Calculated properties

r2SCAN+U+rVV10 gives cubic perovskite RbMnCl₃ a maximum local moment m_max of 4.45 μ_B, a μ_0M_s of 0.00 T and a magnetic energy difference ΔE = E_other − EFM (lowest-energy other order) of -43 meV per magnetic atom. Measurements on RbMnCl3 (phase not stated) find an ordered moment of 4.2 μB (for Mn, 4.2 K, from (102) magnetic line, neutron diffraction). r2SCAN gives Ti₃P₂H₂ [R3̄m, #166] (remark: the magnetic order is undecided) a maximum local moment m_max of 0.20 μ_B, a μ_0M_s of 0.00 T, an absolute spin polarisation at the Fermi level of 0.0 % and a magnetic energy difference ΔE = E_other − EFM (lowest-energy other order) of -1 meV per magnetic atom.